Task: estimate the r²SCAN+rVV10 result for La4IrPSe2 in P2/m.
Answer: imaginary part of the dielectric constant due to interband transitions at 0.5 eV 27, imaginary part of the dielectric constant due to interband transitions at 0.75 eV 8.0, imaginary part of the dielectric constant due to interband transitions at 1 eV 4.3, imaginary part of the dielectric constant due to interband transitions at 1.25 eV 2.9, imaginary part of the dielectric constant due to interband transitions at 1.5 eV 3.1 and imaginary part of the dielectric constant due to interband transitions at 2 eV 3.0

Q: What does r²SCAN shifted to the HSE06 gap give for CaHo2S4 in Pnma (remark: 4f levels left out)?
A: The calculated onset–gap separation (E_onset − E_gap) is 0.80 eV, the direct absorption onset at α = 10 μm⁻¹ is 3.88 eV, the absorption coefficient at 589 nm from direct transitions is 0.00 per μm and the ideal solar cell efficiency η (thickness L = 0.5 μm, direct absorption) is 3.1 %.

Task: estimate the HSE06 result for Sr2Pb2CuFeO6 in Pmc21.
Answer: largest sphere-integrated Fe moment magnitude 3.91 Bohr magnetons

Task: estimate the r2SCAN result for layered LiRhO₂.
Answer: electron DOS mass m_de 4.1 m_e, effective density of states for electrons at T = 300 K 2.1e+20 cm^-3, energy separation to the next conduction band 0.76 eV, m_h* 3.8 m_e, valence band DOS mass 12 m_e and effective density of states for holes at T = 300 K 1e+21 cm^-3